## Ca3FeRhO6 (R-3c, #167)
a symmetry test for piezoelectricity results
(e31,f²/ε)_max: 0.0 GPa
d_h: 0.0 pC/N
maximum shear piezoelectric coefficient: 0.0 pC/N
maximum thickness-shear electromechanical coupling coefficient k²: 0.0 %